1. RbMnSb [P4/nmm, #129]: PBEsol+DMFT (remark: not the ground state) largest long-lived d-shell local moment in the paramagnetic state 3.879 μ_B, highest instantaneous on-site magnetic moment of the d electrons 3.968 μ_B
2. CoRuAs$_2$ [P2$_1$/m, #11]: PBEsol+DMFT largest long-lived d-shell local moment in the paramagnetic state 0.107 μ_B, highest instantaneous on-site magnetic moment of the d electrons 1.440 μ_B, quasi-particle mass in units of the bare band mass 1.233
3. BaCu2O3 [Cmmm]: PBEsol+DMFT largest long-lived d-shell local moment in the paramagnetic state 0.786 μ_B, highest instantaneous on-site magnetic moment of the d electrons 0.918 μ_B
4. VScO3 [P63/mmc]: PBEsol+DMFT largest long-lived d-shell local moment in the paramagnetic state 1.985 μ_B, highest instantaneous on-site magnetic moment of the d electrons 2.145 μ_B
5. BaCaRuBO$_6$ [F$\bar{4}$3m, #216]: PBEsol+DMFT (remark: not the ground state) largest long-lived d-shell local moment in the paramagnetic state 2.205 μ_B, highest instantaneous on-site magnetic moment of the d electrons 2.560 μ_B
6. CrPt$_6$P [P4/mmm, #123]: PBEsol+DMFT largest long-lived d-shell local moment in the paramagnetic state 3.883 μ_B, highest instantaneous on-site magnetic moment of the d electrons 4.042 μ_B
7. MgIr$_2$CoC [P4/mmm, #123]: PBEsol+DMFT largest long-lived d-shell local moment in the paramagnetic state 0.823 μ_B, highest instantaneous on-site magnetic moment of the d electrons 1.541 μ_B, quasi-particle mass in units of the bare band mass 2.145
8. MnRu$_5$ [Amm2, #38]: PBEsol+DMFT largest long-lived d-shell local moment in the paramagnetic state 0.702 μ_B, highest instantaneous on-site magnetic moment of the d electrons 2.268 μ_B, quasi-particle mass in units of the bare band mass 1.364
9. TaCoCu4 [F-43m]: PBEsol+DMFT largest long-lived d-shell local moment in the paramagnetic state 0.267 μ_B, highest instantaneous on-site magnetic moment of the d electrons 1.480 μ_B, quasi-particle mass in units of the bare band mass 1.251
10. RbCuMnTe$_2$ [I$\bar{4}$m2, #119], +2.4% uniaxial strain parallel to [001]: PBEsol+DMFT largest long-lived d-shell local moment in the paramagnetic state 4.764 μ_B, highest instantaneous on-site magnetic moment of the d electrons 4.790 μ_B
11. HfPtMn [I4mm]: PBEsol+DMFT largest long-lived d-shell local moment in the paramagnetic state 3.237 μ_B, highest instantaneous on-site magnetic moment of the d electrons 3.456 μ_B
12. 3R-molybdenum(IV) sulfide: PBEsol+DMFT largest long-lived d-shell local moment in the paramagnetic state 0.000 μ_B, highest instantaneous on-site magnetic moment of the d electrons 1.719 μ_B
13. KRuO3 [P21/c], +0.5% biaxial strain in the (001) plane: PBEsol+DMFT largest long-lived d-shell local moment in the paramagnetic state 0.684 μ_B, highest instantaneous on-site magnetic moment of the d electrons 1.569 μ_B
14. Fe$_{10}$CoPd [C2/m, #12], -2% uniaxial strain parallel to [010]: PBEsol+DMFT largest long-lived d-shell local moment in the paramagnetic state 2.341 μ_B, highest instantaneous on-site magnetic moment of the d electrons 2.640 μ_B
15. Ti$_3$FeTe$_6$ [R$\bar{3}$, #148]: PBEsol+DMFT largest long-lived d-shell local moment in the paramagnetic state 1.318 μ_B, highest instantaneous on-site magnetic moment of the d electrons 2.052 μ_B, quasi-particle mass in units of the bare band mass 1.834
16. Mo4Cr3WMn4Al4 [P-43m]: PBEsol+DMFT largest long-lived d-shell local moment in the paramagnetic state 1.107 μ_B, highest instantaneous on-site magnetic moment of the d electrons 2.266 μ_B, quasi-particle mass in units of the bare band mass 1.984